DFT results

| formula | symmetry | case | theory | remark | result |
|---|---|---|---|---|---|
| Zn2Sr3Ba (110) surface | P4mm | 8.3 Å film | HISS | doubtful | density of states within about 0.2 eV of the Fermi level 0.916 states/eV per atom |
| NaBC | P63/mmc | substitutional Sr impurity at the Na site (Sr(Na)), 7.14% Sr | r2SCAN meta-GGA | - | lattice constant a 2.822 Å; lattice constant c 8.398 Å; mean distance from the doped site to its 18 nearest neighbours 2.761 Å; change in volume per atom 2.096 % |